1. initially bare Si0.5Ge0.5(100), with buckled dimers (p(2×2)), after adsorbing 16.3 F per nm², removal of one surface atom as SiF4(g), periodic surface cell, 1.23 nm² in area: r2SCAN+rVV10 (remark: not checked against measurements; a rebuilt layer, which a real surface needn't reach; an upper bound; one random arrangement of the alloy) lowest removal energy found among the sites, with any ligands supplied by the surface 1.08 eV
2. Al(110) + 2.2 O/nm² (adsorbed on the bare surface), removal of one surface atom as Al(g), periodic surface cell, 0.90 nm² in area: RPBE//r2SCAN+rVV10 (remark: not checked against measurements; an upper bound) lowest removal energy found among the sites, with any ligands supplied by the surface 3.35 eV
3. Cl-terminated Si(100)-(2×1), one Cl per dimer atom, after substituting F for 5.1 Cl per nm², removal of one surface atom as SiF(g), periodic surface cell, 1.18 nm² in area: HSE06//r2SCAN+rVV10 (remark: not checked against measurements; an upper bound) lowest removal energy found among the sites, with any ligands supplied by the surface 5.98 eV
4. Cu(110) + 5.6 I/nm² (adsorbed on the bare surface), removal of one surface atom as CuI2(g), periodic surface cell, 0.72 nm² in area: r2SCAN+rVV10 (remark: not checked against measurements; an upper bound) lowest removal energy found among the sites, with any ligands supplied by the surface 5.46 eV